DFT results

Calculations on Al incorporated on the Zn sublattice (Al(Zn)) in Co1 La6 Zn2 (space group No. 189) (1 out of 6) with BEEF-vdW yield an average DOS within approximately ±0.4 eV of the Fermi level of 1.299 states/eV per atom. With DFT (PBEsol), we obtain for Lu incorporated on the La sublattice (Lu(La)) in La1 N4 Ta2 (space group No. 63) (1 out of 6) an average DOS within approximately ±0.4 eV of the Fermi level of 0.171 states/eV per atom. Calculations on neutral N in an interstitial position (Nᵢ) in Cu1 Ni5 Te8 (space group No. 119) (cell size N_atoms = 28) with r²SCAN+rVV10 yield an average DOS within approximately ±0.4 eV of the Fermi level of 0.537 states/eV per atom. Calculations on Sc incorporated on the Ti sublattice (Sc(Ti)) in Pd1 Ti1 Zr1 (space group No. 107) (1 out of 9) with DFT (PBEsol) yield an average DOS within approximately ±0.4 eV of the Fermi level of 0.814 states/eV per atom. Calculations on a neutral Pd-on-Co antisite (Pd(Co)) in Co1 Pd1 V6 (space group No. 200) (cell size N_atoms = 32) with MS-B86bl yield an average DOS within approximately ±0.4 eV of the Fermi level of 1.204 states/eV per atom. With DFT (PBEsol), we obtain for a neutral Au-on-Y antisite (Au(Y)) in Ag1 Au1 Cu1 Mg3 Y3 (space group No. 143) (cell size N_atoms = 27) an average DOS within approximately ±0.4 eV of the Fermi level of 0.739 states/eV per atom. With vdW-DF, we obtain for Ag3 Ba3 Ca1 Pd3 Sr2 (space group No. 5) an average DOS within approximately ±0.4 eV of the Fermi level of 0.498 states/eV per atom and a mixing enthalpy with respect to Amm2 BaSrPdAg and Amm2 BaCaPdAg of 0.974 meV/atom. With r2SCAN meta-GGA, we obtain for Y2CuO4 (space group Cmce) an average DOS within approximately ±0.4 eV of the Fermi level of 0.134 states/eV per atom. Calculations on Ga1 Hf6 In1 N1 (space group No. 156) with rVV10 yield an average DOS within approximately ±0.4 eV of the Fermi level of 0.850 states/eV per atom, a Γ-point frequency of the computational cell's topmost phonon branch of 459.8 cm-1 and a mixing enthalpy with respect to P-3m1 Hf₆In₂N and P-3m1 Hf₆Ga₂N of 8.969 meV/atom. Calculations on Ge incorporated on the Si sublattice (Ge(Si)) in Co1 Si4 (space group No. 139) (1 out of 20) with DFT (PBEsol) yield an average DOS within approximately ±0.4 eV of the Fermi level of 0.285 states/eV per atom. With DFT (PBEsol), we obtain for Pt substituting for Al (next to 6 Al and 8 Ru) in Ru2Al3 (space group I4/mmm) (3.7% Pt) an average DOS within approximately ±0.4 eV of the Fermi level of 0.321 states/eV per atom. With DFT (PBEsol), we obtain for Pb incorporated on the Ca sublattice (Pb(Ca)) in Ca1 Se2 Y1 (space group No. 123) (1 out of 8) an average DOS within approximately ±0.4 eV of the Fermi level of 0.300 states/eV per atom. With optB88-vdW, we obtain for a neutral Cu interstitial in VPt2Se4Te2 (space group C2/m) (27-atom cell) an average DOS within approximately ±0.4 eV of the Fermi level of 0.458 states/eV per atom, a spin polarization around the Fermi energy of 45.03 %, a net spin magnetic moment per cell of 5.069 μB and a maximum atom-resolved spin moment of 1.832 μB. With r²SCAN+SOC, we obtain for Y4CS3 (space group I4/mmm) an average DOS within approximately ±0.4 eV of the Fermi level of 0.290 states/eV per atom. Calculations on a neutral native Se interstitial (Seᵢ) in Pt3 S5 Se5 Zr2 (space group No. 156) (cell size N_atoms = 45) with rVV10 yield an average DOS within approximately ±0.4 eV of the Fermi level of 0.156 states/eV per atom. With SCAN, we obtain for a neutral Au-on-Mg antisite in Mg3AuN (space group Pm-3m) (40-atom cell) an average DOS within approximately ±0.4 eV of the Fermi level of 0.303 states/eV per atom. Calculations on C3 Mo4 N5 Ti4 (space group No. 156) with MS1 yield an average DOS within approximately ±0.4 eV of the Fermi level of 0.470 states/eV per atom. With r2SCAN meta-GGA, we obtain for Cd incorporated on the Au sublattice (Cd(Au)) in Au3 Co2 Ti3 (space group No. 189) (1 out of 9) an average DOS within approximately ±0.4 eV of the Fermi level of 0.653 states/eV per atom. With r2SCAN meta-GGA, we obtain for As incorporated on the Ni sublattice (As(Ni)) in Ge1 Ni1 Pd1 (space group No. 129) (1 out of 8) an average DOS within approximately ±0.4 eV of the Fermi level of 0.434 states/eV per atom. Calculations on Cr substituting for V in Rb2VCl5Br (space group I4mm) (1 in 4) with HSE06 hybrid DFT yield an average DOS within approximately ±0.4 eV of the Fermi level of 0.039 states/eV per atom, a spin polarization around the Fermi energy of 3.39 %, a net spin magnetic moment per cell of 5 μB and a maximum atom-resolved spin moment of 2.897 μB. Calculations on In2 La1 Pd8 (space group No. 2) with HSE06 hybrid DFT yield an average DOS within approximately ±0.4 eV of the Fermi level of 0.299 states/eV per atom. With SG4, we obtain for P incorporated on the C sublattice (P(C)) in a sheet of C1 Nb2 Se2 (1 out of 9) an average DOS within approximately ±0.4 eV of the Fermi level of 0.237 states/eV per atom. With optPBE-vdW, we obtain for Nb incorporated on the Hf sublattice (Nb(Hf)) in HfSe₃ (hafnium triselenide) (space group No. 11) (1 out of 8) an average DOS within approximately ±0.4 eV of the Fermi level of 0.185 states/eV per atom. With DFT (PBEsol), we obtain for a neutral Nb vacancy in Ta5NbN3 (space group R3) (36-atom cell) an average DOS within approximately ±0.4 eV of the Fermi level of 0.385 states/eV per atom. Calculations on the neutral Pt vacancy (V(Pt)) (site 1 of 4) in Ga1 Hf2 Pt9 (space group No. 123) (cell size N_atoms = 24) with N12 yield an average DOS within approximately ±0.4 eV of the Fermi level of 0.415 states/eV per atom. With HSE06 hybrid DFT, we obtain for Al15 Cd1 In12 Mg4 Sr8 (space group No. 119) an average DOS within approximately ±0.4 eV of the Fermi level of 0.225 states/eV per atom. With DFT-LDA, we obtain for substitutional Ta (Ta(Fe)) in ferrite (elemental iron) (1 out of 32) an average DOS within approximately ±0.4 eV of the Fermi level of 0.961 states/eV per atom, a spin polarization around the Fermi energy of 23.09 %, a net spin magnetic moment per cell of 66.91 μB and a maximum atom-resolved spin moment of 2.348 μB. With r2SCAN meta-GGA, we obtain for the neutral Se vacancy (V(Se)) (site 3 of 6) in Mo3 Nb1 Se6 Te2 (space group No. 156) (cell size N_atoms = 36) an average DOS within approximately ±0.4 eV of the Fermi level of 0.313 states/eV per atom. With WC, we obtain for Ti2V2N (space group P4/mmm) an average DOS within approximately ±0.4 eV of the Fermi level of 0.923 states/eV per atom. Calculations on O incorporated on the N sublattice (O(N)) (next to 6 Ti) in Al1 N3 Ti2 V2 (space group No. 194) (with 16.7% oxygen) with r2SCAN meta-GGA yield an average DOS within approximately ±0.4 eV of the Fermi level of 0.516 states/eV per atom. Calculations on TiNb2Si2 (space group P4/mbm) with r2SCAN meta-GGA yield an average DOS within approximately ±0.4 eV of the Fermi level of 0.331 states/eV per atom. With HSE06 hybrid DFT, we obtain for a neutral O vacancy (next to 1 Ir) in LiIrBi2O6 (space group R3) (30-atom cell) an average DOS within approximately ±0.4 eV of the Fermi level of 0.293 states/eV per atom.